Q: What does GGA-PBEsol give for a (0 1 0) slab of ordered GaAs0.8Sb0.2 (Cm) (4.1 Å thin film)?
A: The ionization potential is 5.13 eV.

Task: estimate the HSE06@PBE result for a (1 0 0) slab of LiGaO2 (lithium gallate) (Pna2_1) (8.1 Å thin film).
Answer: ionization potential 6.99 eV

Task: estimate the r²SCAN result for the (111) surface of vacancy-ordered double perovskite Cs2SnCl6 (Fm-3m) (6.0 Å film).
Answer: ionization potential 7.12 eV

Q: What does GGA-PBE give for a (1 0 0) slab of La2Si3N4O3 (P-42_1m) (3.9 Å thin film)?
A: The ionization potential is 4.41 eV.